| formula | symmetry | theory | result |
|---|---|---|---|
| CsTl2NbBr8 | P2/m | r2SCAN+rVV10 | per-atom electron population of the occupied Br(4p) states 5.3; DOS-weighted average of E − E$_{VBM}$ over occupied Br 4p states -2.34 eV |
| BiSb$_9$ | No. 8 | r2SCAN+rVV10 | per-atom electron population of the occupied Bi(6s) states 1.9; DOS-weighted average of E − E$_F$ over occupied Bi 6s states -11.31 eV; per-atom electron population of the occupied Bi(6p) states 3.0; DOS-weighted average of E − E$_F$ over occupied Bi 6p states -3.39 eV; per-atom electron population of the occupied Sb(5s) states 1.8; DOS-weighted average of E − E$_F$ over occupied Sb 5s states -9.49 eV |
| ordered La$_3$IrTe$_{0.5}$Se$_{1.5}$ | No. 12 | r2SCAN+rVV10 | per-atom electron population of the occupied La(5d) states 2.0; DOS-weighted average of E − E$_F$ over occupied La 5d states -2.96 eV; per-atom electron population of the occupied La(4f) states 0.2; DOS-weighted average of E − E$_F$ over occupied La 4f states -2.47 eV; per-atom electron population of the occupied Ir(5d) states 8.0; DOS-weighted average of E − E$_F$ over occupied Ir 5d states -2.65 eV |
| SrCaZnBi$_2$ | No. 36 | r2SCAN+rVV10 | per-atom electron population of the occupied Zn(3d) states 10; DOS-weighted average of E − E$_{VBM}$ over occupied Zn 3d states -7.64 eV; per-atom electron population of the occupied Bi(6s) states 1.8; DOS-weighted average of E − E$_{VBM}$ over occupied Bi 6s states -10.96 eV; per-atom electron population of the occupied Bi(6p) states 4.8; DOS-weighted average of E − E$_{VBM}$ over occupied Bi 6p states -2.21 eV |
| Ta4NiGa | P4/mcc | r2SCAN | per-atom electron population of the occupied Ta(5d) states 4.0; DOS-weighted average of E − E$_F$ over occupied Ta 5d states -2.21 eV; per-atom electron population of the occupied Ni(3d) states 8.7; DOS-weighted average of E − E$_F$ over occupied Ni 3d states -3.02 eV; per-atom electron population of the occupied Ga(4s) states 1.0; DOS-weighted average of E − E$_F$ over occupied Ga 4s states -7.57 eV |
| KMg$_4$Mn$_6$O$_{15}$ | No. 229 | r2SCAN+U | per-atom electron population of the occupied K(3p) states 6.0; DOS-weighted average of E − E$_F$ over occupied K 3p states -13.50 eV; per-atom electron population of the occupied Mn(3d) states 4.9; DOS-weighted average of E − E$_F$ over occupied Mn 3d states -4.82 eV; per-atom electron population of the occupied O(2p) states 5.1; DOS-weighted average of E − E$_F$ over occupied O 2p states -4.18 eV |
| La2CF2 | P-3m1 | r2SCAN | per-atom electron population of the occupied F(2p) states 5.5; DOS-weighted average of E − E$_{VBM}$ over occupied F 2p states -6.42 eV |
| BaHf$_4$N$_6$ | No. 63 | r2SCAN | per-atom electron population of the occupied Ba(5p) states 5.9; DOS-weighted average of E − E$_{VBM}$ over occupied Ba 5p states -11.45 eV; per-atom electron population of the occupied Hf(5d) states 2.1; DOS-weighted average of E − E$_{VBM}$ over occupied Hf 5d states -3.29 eV; per-atom electron population of the occupied N(2p) states 4.3; DOS-weighted average of E − E$_{VBM}$ over occupied N 2p states -2.65 eV |
| PdPtGe2 | Pmc21 | r2SCAN | per-atom electron population of the occupied Ge(4p) states 2.6; DOS-weighted average of E − E$_F$ over occupied Ge 4p states -4.34 eV |
| Na$_3$PbIn$_3$O$_8$ | No. 166 | r2SCAN | per-atom electron population of the occupied In(5p) states 0.7; DOS-weighted average of E − E$_{VBM}$ over occupied In 5p states -2.49 eV; per-atom electron population of the occupied O(2p) states 5.0; DOS-weighted average of E − E$_{VBM}$ over occupied O 2p states -1.54 eV |
| TlCuNpTe$_3$ | No. 63 | r2SCAN+rVV10 | per-atom electron population of the occupied Np(5f) states 4.0; DOS-weighted average of E − E$_{VBM}$ over occupied Np 5f states -0.99 eV; per-atom electron population of the occupied Te(5s) states 1.7; DOS-weighted average of E − E$_{VBM}$ over occupied Te 5s states -10.63 eV; per-atom electron population of the occupied Te(5p) states 4.4; DOS-weighted average of E − E$_{VBM}$ over occupied Te 5p states -2.15 eV |
| Ba$_2$YFeO$_6$ | No. 225 | r2SCAN+U | per-atom electron population of the occupied O(2p) states 5.1; DOS-weighted average of E − E$_{VBM}$ over occupied O 2p states -1.90 eV |
| Na$_3$Ca(CO$_3$)(PO$_4$) | No. 11 | r2SCAN | per-atom electron population of the occupied C(2p) states 1.4; DOS-weighted average of E − E$_{VBM}$ over occupied C 2p states -5.65 eV; per-atom electron population of the occupied P(3p) states 1.1; DOS-weighted average of E − E$_{VBM}$ over occupied P 3p states -4.66 eV; per-atom electron population of the occupied O(2p) states 5.0; DOS-weighted average of E − E$_{VBM}$ over occupied O 2p states -2.51 eV |
| Y$_3$ScGa$_{12}$ | No. 123 | r2SCAN | per-atom electron population of the occupied Ga(4p) states 1.9; DOS-weighted average of E − E$_F$ over occupied Ga 4p states -3.39 eV |
| Ag$_4$TiS$_4$ | No. 121 | r2SCAN | per-atom electron population of the occupied Ag(4d) states 9.8; DOS-weighted average of E − E$_{VBM}$ over occupied Ag 4d states -3.56 eV; per-atom electron population of the occupied Ti(3d) states 2.8; DOS-weighted average of E − E$_{VBM}$ over occupied Ti 3d states -2.84 eV; per-atom electron population of the occupied S(3p) states 4.8; DOS-weighted average of E − E$_{VBM}$ over occupied S 3p states -3.28 eV |
| CsW$_3$Cl$_9$ | No. 147 | r2SCAN+U+rVV10 | per-atom electron population of the occupied Cs(5p) states 6.0; DOS-weighted average of E − E$_{VBM}$ over occupied Cs 5p states -6.87 eV; per-atom electron population of the occupied W(5d) states 4.5; DOS-weighted average of E − E$_{VBM}$ over occupied W 5d states -2.96 eV; per-atom electron population of the occupied Cl(3p) states 5.4; DOS-weighted average of E − E$_{VBM}$ over occupied Cl 3p states -3.04 eV |
| Ag$_2$CoGaF$_7$ weberite | - | r2SCAN+U | per-atom electron population of the occupied Ga(4p) states 0.5; DOS-weighted average of E − E$_{VBM}$ over occupied Ga 4p states -5.70 eV; per-atom electron population of the occupied F(2p) states 5.7; DOS-weighted average of E − E$_{VBM}$ over occupied F 2p states -4.36 eV |
| CdPt3O6 | Cmmm | r2SCAN | per-atom electron population of the occupied Cd(4d) states 9.9; DOS-weighted average of E − E$_{VBM}$ over occupied Cd 4d states -7.90 eV; per-atom electron population of the occupied Pt(5d) states 7.9; DOS-weighted average of E − E$_{VBM}$ over occupied Pt 5d states -4.08 eV; per-atom electron population of the occupied O(2p) states 4.9; DOS-weighted average of E − E$_{VBM}$ over occupied O 2p states -5.30 eV |
| CaPt2Ge2 | C2/m | r2SCAN | per-atom electron population of the occupied Pt(5d) states 9.1; DOS-weighted average of E − E$_F$ over occupied Pt 5d states -3.84 eV; per-atom electron population of the occupied Ge(4s) states 1.5; DOS-weighted average of E − E$_F$ over occupied Ge 4s states -9.01 eV; per-atom electron population of the occupied Ge(4p) states 3.0; DOS-weighted average of E − E$_F$ over occupied Ge 4p states -3.82 eV |
| YNi$_3$Ga$_2$ | No. 191 | r2SCAN | per-atom electron population of the occupied Ga(4p) states 2.5; DOS-weighted average of E − E$_F$ over occupied Ga 4p states -3.65 eV |
| Li2CaNpCl8 | P-1 | r2SCAN+U | per-atom electron population of the occupied Np(6d) states 2.1; per-atom electron population of the occupied Np(5f) states 3.8; DOS-weighted average of E − E$_{VBM}$ over occupied Np 5f states -0.81 eV; per-atom electron population of the occupied Cl(3p) states 5.5; DOS-weighted average of E − E$_{VBM}$ over occupied Cl 3p states -1.43 eV |
| Sr2RhAl2 | R-3m | r2SCAN | per-atom electron population of the occupied Rh(4d) states 8.6; DOS-weighted average of E − E$_F$ over occupied Rh 4d states -2.65 eV; per-atom electron population of the occupied Al(3p) states 2.5; DOS-weighted average of E − E$_F$ over occupied Al 3p states -2.69 eV |
| Na$_3$PuO$_4$(OH)$_2$ | No. 43 | r2SCAN+U | per-atom electron population of the occupied Pu(6d) states 1.7; DOS-weighted average of E − E$_{VBM}$ over occupied Pu 6d states -3.06 eV; per-atom electron population of the occupied Pu(5f) states 4.8; DOS-weighted average of E − E$_{VBM}$ over occupied Pu 5f states -1.56 eV; per-atom electron population of the occupied O(2p) states 4.7; DOS-weighted average of E − E$_{VBM}$ over occupied O 2p states -1.90 eV |
| InTaSe4 | C2/m | r2SCAN+rVV10 | per-atom electron population of the occupied In(5s) states 1.0; DOS-weighted average of E − E$_F$ over occupied In 5s states -6.28 eV; per-atom electron population of the occupied In(5p) states 1.6; per-atom electron population of the occupied Ta(5d) states 3.5; per-atom electron population of the occupied Se(4p) states 4.4; DOS-weighted average of E − E$_F$ over occupied Se 4p states -2.72 eV |